According to DFT (r2SCAN), an O atom (bonded to 1 In, 1 Ga and 1 Zn; to 1 In, 1 Ga and 2 Zn without the defect; 2.69 Å from the defect) at an O vacancy holding one H (charge -1; as H on metal; the missing O was bonded to 1 In, 1 Ga and 1 Zn; nearest metals Zn at 2.0 Å, In at 2.1 Å, Ga at 2.2 Å, Ga at 2.6 Å and Ga at 2.9 Å) in amorphous InGaZnO4 (remark: not checked against measurements; a learned potential made the glass; it may ionize in a larger cell; metals trap two of the electrons, and in HSE06 such forms are almost never as stable as charge +1; without the cell's charged background, about 0.2 eV higher per unit of positive charge; with the core hole its sign may differ) has an O 1s XPS binding energy shift (initial-state approximation) referenced to the mean of all O sites in the defect-free film of -0.35 eV and an initial-state contribution to the O 1s binding energy shift, referenced to the same atom with no defect present of -0.28 eV.